Computed values

| Formula | Symmetry | Case | Theory | Remark | Result |
|---|---|---|---|---|---|
| In2MgSrZn2 | P-3m1, No. 164 | on the lattice of SrMgAg2Zn2 | DFT-PBEsol | - | density of states within about 0.2 eV of the Fermi energy 0.362 states/eV per atom; direction-averaged Drude plasma frequency 5.138 eV; in-plane Drude plasma frequency 5.272 eV; Drude ħω_p (c-axis component) 4.858 eV; bulk resistivity × MFP, directional mean 15.94 10⁻¹⁶ Ω m²; resistivity–mean free path product in the basal plane 15.03 10⁻¹⁶ Ω m² |
| AlPtRuZn | F-43m, No. 216 | - | DFT-HSE06 | - | density of states within about 0.2 eV of the Fermi energy 0.214 states/eV per atom; average vF 10.72 10⁵ m/s; Voigt–Reuss–Hill shear modulus 116.1 GPa; E_Hill 294.9 GPa; stiffness matrix element C11 353.6 GPa; stiffness matrix element C12 143.4 GPa |
| CNVW | P3m1, No. 156 | +1.6% uniaxial strain along [11-20], other dimensions held | vdW-DF-cx | - | density of states within about 0.2 eV of the Fermi energy 0.229 states/eV per atom; average vF 2.661 10⁵ m/s; E_strained − E_unstrained 4.804 meV/atom; axial stress under uniaxial loading (tensile positive) 10.19 GPa |
| ScSe2Y | R-3m, No. 166 | - | HISS | - | density of states within about 0.2 eV of the Fermi energy 0.451 states/eV per atom; average vF 7.446 10⁵ m/s |
| As2Cu2HgSr | P-3m1, No. 164 | - | DFT-PBEsol | - | density of states within about 0.2 eV of the Fermi energy 0.254 states/eV per atom |
| NSiZr2 | R-3m, No. 166 | on the lattice of Zr2AlN | DFT (LDA) | - | density of states within about 0.2 eV of the Fermi energy 0.435 states/eV per atom; average vF 5.991 10⁵ m/s |
| RhNiMg2 | P4/mmm | - | DFT-HSE06 | - | density of states within about 0.2 eV of the Fermi energy 0.276 states/eV per atom; average vF 7.020 10⁵ m/s; Voigt–Reuss–Hill shear modulus 62.86 GPa; E_Hill 158.9 GPa; stiffness matrix element C11 199.7 GPa; stiffness matrix element C12 50.40 GPa |
| BaCa2Y | P4/mmm, No. 123 | - | DFT-r2SCAN | - | density of states within about 0.2 eV of the Fermi energy 1.319 states/eV per atom; average vF 1.785 10⁵ m/s; direction-averaged Drude plasma frequency 2.046 eV; in-plane Drude plasma frequency 2.204 eV; Drude ħω_p (c-axis component) 1.686 eV; bulk resistivity × MFP, directional mean 27.93 10⁻¹⁶ Ω m² |
| Ca3In2Sn | Cmmm, No. 65 | - | rev-vdW-DF2 | doubtful | density of states within about 0.2 eV of the Fermi energy 0.398 states/eV per atom |
| Cu2Ni3Sn2 | R-3m, No. 166 | - | DFT-PBEsol | - | density of states within about 0.2 eV of the Fermi energy 0.497 states/eV per atom; Voigt–Reuss–Hill shear modulus 23.99 GPa; E_Hill 67.98 GPa; stiffness matrix element C11 232.4 GPa; stiffness matrix element C12 144.6 GPa; stiffness matrix element C13 61.76 GPa |
| Mg2Cu3S4Te | R3m | +3% uniaxial strain along [0001], other dimensions held | DFT (LDA) | - | density of states within about 0.2 eV of the Fermi energy 0.598 states/eV per atom; E_strained − E_unstrained 6.195 meV/atom; axial stress under uniaxial loading (tensile positive) 3.233 GPa |
| AgZn4Zr | F-43m, No. 216 | - | DFT-HSE06 | - | density of states within about 0.2 eV of the Fermi energy 0.498 states/eV per atom |
| B2 FeSi | - | +2% biaxial strain in the (111) plane, other dimensions held | DFT-r2SCAN | - | density of states within about 0.2 eV of the Fermi energy 0.260 states/eV per atom; E_strained − E_unstrained 14.03 meV/atom; average in-plane stress (σxx + σyy)/2 (tensile > 0) 10.57 GPa |
| SeSi2 | Cmcm, No. 63 | at 2 GPa | v2-sregTM | - | density of states within about 0.2 eV of the Fermi energy 0.032 states/eV per atom |
| CuHfIr | Cmcm, No. 63 | - | SCAN+rVV10 | - | density of states within about 0.2 eV of the Fermi energy 0.548 states/eV per atom |
| MoSi2-type AlAu2 | I4/mmm, No. 139 | - | r²SCAN+D3(BJ)-ATM | - | density of states within about 0.2 eV of the Fermi energy 0.223 states/eV per atom; average vF 12.27 10⁵ m/s |
| CuInAu2Sn2 | R3m | on the lattice of AgInAu2Sn2 | DFT-HSE06 | - | density of states within about 0.2 eV of the Fermi energy 0.288 states/eV per atom |
| CuMnPtSc | F-43m, No. 216 | - | DFT-PBEsol | - | density of states within about 0.2 eV of the Fermi energy 0.642 states/eV per atom; average vF 4.888 10⁵ m/s; spin polarisation of the electronic states near the Fermi level -13.08 %; Voigt–Reuss–Hill shear modulus 29.34 GPa; E_Hill 82.17 GPa; stiffness matrix element C11 148.0 GPa |
| CuLa2Si3 | P-6m2, No. 187 | on the lattice of La2AgSi3 | optB88-vdW | doubtful | density of states within about 0.2 eV of the Fermi energy 0.594 states/eV per atom |
| phi-AgIn2 | I4/mcm | -3% biaxial strain in the (110) plane | r²SCAN+D4+SOC | - | density of states within about 0.2 eV of the Fermi energy 0.359 states/eV per atom; average in-plane stress (σxx + σyy)/2 (tensile > 0) -1.812 GPa |
| MoTa3 | Immm, No. 71 | on the lattice of Zr3Mo | HSE03 | - | density of states within about 0.2 eV of the Fermi energy 0.901 states/eV per atom; average vF 4.133 10⁵ m/s |
| MoP2 | C2/m, No. 12 | -1.5% biaxial strain in the (001) plane | TASK | - | density of states within about 0.2 eV of the Fermi energy 0.177 states/eV per atom |
| HfNScSn | P-3m1, No. 164 | - | HSE12+SOC | - | density of states within about 0.2 eV of the Fermi energy 0.246 states/eV per atom |
| C49-Si2Ti | - | +1.5% uniaxial strain along [001] | DFT-PBEsol | - | density of states within about 0.2 eV of the Fermi energy 0.265 states/eV per atom; E_strained − E_unstrained 2.632 meV/atom; axial stress under uniaxial loading (tensile positive) 3.947 GPa |